First-principles data

Crystal; Symmetry; System; Method; Remark; Result
monoclinic Sc6SeS5; No. 12; phosphorus-for-sulfur substitution (site 2 of 3), 1 in 20; DFT-PBEsol; -; density of states within about 0.4 eV of the Fermi level 0.499 states/eV per atom
orthorhombic TcF2Cl2; No. 65; neutral technetium antisite on the chlorine site, 30-atom cell; optB88-vdW; -; density of states within about 0.4 eV of the Fermi level 0.756 states/eV per atom
rhombohedral LaAu4AgGa2; No. 166; -; PET-OMAD-S (machine-learned potential); -; lowest optical phonon at the zone centre (negative if imaginary) 44.64 cm⁻¹
rhombohedral Ga2Al5Sb7; No. 160; -; PET-OMat-S (machine-learned potential); -; "elastic constant C44 25.13 GPa; Poisson's ratio (Hill average) 0.254; Vickers hardness (empirical estimate) 4.259 GPa"
orthorhombic CoNi5Zn6; No. 65; -; PET-OMat-S (machine-learned potential); -; bulk modulus 149 GPa
tetragonal CdCuSi2P4; No. 82; -; DFT (LDA); -; volume 19 Å³/atom
hexagonal U2Ni12P7; No. 174; lanthanum-for-uranium substitution (18-fold site), 1 in 4; SevenNet-0 (machine-learned potential); -; substitution energy -0.8 eV
monoclinic Ca3Au4Ge2; No. 12; -; OFR2; doubtful: it includes the strain energy of another functional's geometry; formation energy -0.7 eV/atom